PBEsol + spin-orbit coupling run on Ti7TaC8 (Fm-3m, cubic) finished: Drude plasma frequency = 4.3 eV, square root of the mean-square Fermi velocity = 0.61 ×10⁶ m/s, logarithmic average phonon frequency ω_log = 47 meV, root-mean-square phonon energy ħω_2 weighted by electron–phonon coupling = 58 meV, EPC constant λ × second moment of the phonon energy ⟨ω²⟩ = 970 meV², median phonon energy weighted by α²F(ω)/ω = 66 meV
PBEsol + spin-orbit coupling run on La3NiPt2In3 (P-62m, hexagonal) finished: Drude plasma frequency = 3.0 eV, square root of the mean-square Fermi velocity = 0.29 ×10⁶ m/s, D(E_F) including both spins = 0.94 per eV per atom, Eliashberg coupling constant λ = 0.60, transport e-ph coupling strength (λ_tr) = 0.64, phonon energy at 50% of the integrated transport EPC strength λ_tr = 11 meV
PBEsol + spin-orbit coupling run on Mg3Pt2Au (P4/mmm, tetragonal) finished: plasma energy ħω_p along a = 5.6 eV, Drude plasma energy ħω_p in the c direction = 7.1 eV
r2SCAN meta-GGA run on ordered NiGe0.5Si0.5 (Pmn21, orthorhombic) finished: Drude plasma frequency = 5.3 eV, square root of the mean-square Fermi velocity = 0.72 ×10⁶ m/s, D(E_F) including both spins = 0.26 per eV per atom, Eliashberg coupling constant λ = 0.24, transport e-ph coupling strength (λ_tr) = 0.28, phonon energy at 50% of the integrated transport EPC strength λ_tr = 18 meV
r2SCAN meta-GGA run on BaRuP (P4/nmm, tetragonal) finished: Drude plasma frequency = 2.4 eV, square root of the mean-square Fermi velocity = 0.31 ×10⁶ m/s, logarithmic average phonon frequency ω_log = 15 meV, root-mean-square phonon energy ħω_2 weighted by electron–phonon coupling = 22 meV, EPC constant λ × second moment of the phonon energy ⟨ω²⟩ = 120 meV², median phonon energy weighted by α²F(ω)/ω = 14 meV
r2SCAN meta-GGA run on Ca2MgPd2 (Immm, orthorhombic) finished: Drude plasma frequency = 5.1 eV, square root of the mean-square Fermi velocity = 0.74 ×10⁶ m/s, logarithmic average phonon frequency ω_log = 14 meV, root-mean-square phonon energy ħω_2 weighted by electron–phonon coupling = 18 meV, EPC constant λ × second moment of the phonon energy ⟨ω²⟩ = 54 meV², median phonon energy weighted by α²F(ω)/ω = 14 meV
r2SCAN meta-GGA run on LaPdTl (P-62m) finished: Drude plasma frequency = 3.3 eV, square root of the mean-square Fermi velocity = 0.35 ×10⁶ m/s, logarithmic average phonon frequency ω_log = 8.4 meV, root-mean-square phonon energy ħω_2 weighted by electron–phonon coupling = 9.9 meV, EPC constant λ × second moment of the phonon energy ⟨ω²⟩ = 63 meV², median phonon energy weighted by α²F(ω)/ω = 9.0 meV
r2SCAN meta-GGA run on La2Ni2Zn (Immm) finished: Drude plasma frequency = 3.4 eV, square root of the mean-square Fermi velocity = 0.33 ×10⁶ m/s, D(E_F) including both spins = 0.82 per eV per atom, Eliashberg coupling constant λ = 0.77, transport e-ph coupling strength (λ_tr) = 0.79, phonon energy at 50% of the integrated transport EPC strength λ_tr = 9.2 meV